Computed values

## aqueous SiH$_{2}$(GeH$_{3}$)-GeH$_{3}$ + F⁻ reaction (Si–Ge cleavage, SiGe cluster model), 1 further explicit water, etchant at 1 mol/L, associative path
LC-ωPBE-D3(BJ)/SMD//B3LYP-D4 results
remark: this method missed its lab check; the change with temperature is unreliable; with so few waters the barrier may be far off; ωB97M-V's barriers for Ge and SiGe are far above those from measured etch rates
decadic logarithm of the Eyring–Polanyi rate per bond in s⁻¹ at 80 °C with etchant at 1 mol dm⁻³: 3.0

## amorphous In-Ga oxide (In:Ga = 3:1), In atom (bonded to 4 O and 1 H; to 5 O without the defect; 1.93 Å from the defect) at an O vacancy with one H 3.7 Å away (charge -1; as H on metal; the missing O was bonded to 2 In and 1 Ga; the metals nearest to the vacant site are In at 2.0 Å, In at 2.0 Å, In at 3.4 Å, In at 3.4 Å and In at 3.5 Å)
DFT (r2SCAN) results
remark: such values missed their lab check, which had only other elements; a learned potential made the glass; metals trap two of the electrons, and in HSE06 such forms are almost never as stable as charge +1
¹¹⁵In C_Q: -110 MHz
quadrupole asymmetry parameter η: 0.22

## polar orthorhombic ZrO$_{2}$ (S.G. 29, Pca21), 1.56% O site vacancies, uncompensated, (111) film at 0% biaxial strain, Zr32O63 cell, uniform polarization reversal with the polar and spacer layers swapping roles
DFT (PBEsol) results
remark: not checked against measurements
switching barrier E$_{b}$: 41.7 meV per formula unit
energy difference between the reversed and initial states at fixed dopant positions: 7.0 meV per formula unit
spontaneous polarisation along c, taken as half the switched charge: 55.2 μC cm⁻²

## SiO2 on Si0.5Ge0.5(001) strained to Si, Si dangling bond (backed by two Si and one Ge, a centre of the Pb family) near the interface, 0.9 Å into the Si0.5Ge0.5 from interface 1, total charge 0, reaction: Si• + HCl → Si-Cl + H
hybrid DFT (HSE06) results
remark: one path at one site in one model; not checked against measurements
reaction energy from isolated reactants to isolated products: 0.75 eV

## 1.3×10²¹ cm⁻³ Pb-doped SiC (polytype 4H, P63mc, C-site dopant fraction 2.78%), periodic array of neutral dopants, site beside 4 Si (hexagonal), at the undoped r2SCAN lattice, site symmetry 3m, no spin-orbit coupling
HSE06 on r²SCAN geometries results
remark: not checked against measurements; another form is close in energy, and other methods may prefer it
shift of the valence band maximum on doping, referenced to the host atomic cores: -0.219 eV
unfolded weight at the valence band edge E$_{v}$: 79 %
Pb character of the VBM: 1.1 %
ΔE$_{C}$ on doping (host-core aligned): -0.065 eV
unfolded weight at the conduction band edge E$_{c}$: 90 %
Pb character of the CBM: 5.4 %

## reaction Mo((CH3)3CN)2(N(CH3)2)2* → Mo((CH3)3CN)2(CH3NCH2)(N(CH3)2)* + H* on Si-terminated tetragonal MoSi2(112) precovered with 2.4 N(CH3)2 per nm², 1.65 nm² cell
optB88-vdW//rev-vdW-DF2 results
remark: the same calculation in rev-vdW-DF2 missed its lab check on clean surfaces' barriers
energy barrier for the surface reaction from the adsorbed initial state: 1.76 eV
saddle-point energy with respect to the gaseous reactant: -0.71 eV

## NH$_{2}$/NH-terminated β-Si$_{3}$N$_{4}$(0001) (6.0 NH$_{2}$/nm², 6.0 NH/nm²), etch step (*N)2(*NH)Si(SH) + HF(g) → (*N)2(*NH)SiF + H2S(g) (HF replacing SH), 1.50 nm² cell
RPBE//r²SCAN+rVV10 results
remark: r2SCAN+rVV10 missed its lab check on barriers
activation barrier relative to the adsorbed reactants: 2.13 eV

## Al(CH$_{3}$CH(CH$_{2}$)CH$_{3}$)2* + NiCl$_{2}$* → Al(CH$_{3}$CH(CH$_{2}$)CH$_{3}$)2Cl* + NiCl* on the Al-terminated NiAl(100) surface
optB88-vdW//rev-vdW-DF2 results
remark: the same calculation in rev-vdW-DF2 missed its lab check
activation energy relative to the separately adsorbed reactants: 0.55 eV

## (100) face of bare copper, ordered monolayer of the amine C10H6F17N (R-NH2 → RNH2*, R = 1H,1H,2H,2H-perfluorodecyl), 2.25 molecules per nm², 1 per cell
optB88-vdW on rev-vdW-DF2 geometries results
remark: not checked against measurements; noisy by about 0.05 eV
bare-surface work function Φ$_{0}$: 4.85 eV

## β-ZrF$_{4}$(100) with one additional formula unit of ZrF$_{4}$, reaction ZrH2* + F* + H2(g) → ZrH3* + HF(g) at the added Zr atom (originally bonded to 6 F), 1.54 nm² cell
ωB97M-V//r²SCAN+rVV10 results
remark: not checked against measurements
ΔE$_{rxn}$ for the ligand-uptake step: 2.03 eV

## gas-phase dissociative electron attachment e⁻ + Ti(CH2Ph)Cl3 → Ti(CH2Ph)Cl2⁻ + Cl
r²SCAN-D4//ωB97X-D3(BJ) results
remark: not checked against measurements
thermochemical reaction threshold ΔE(0 K): 2.74 eV

## (111) face of bare aluminum, ordered monolayer of the thiol C6HF5S (R-SH → RS* + ½ H2, R = pentafluorophenyl), 2.9 molecules per nm², 1 per cell
rev-vdW-DF2 results
remark: this kind of calculation missed its lab check; such tilts were far too large
tail tilt angle θ from the surface normal: 46 deg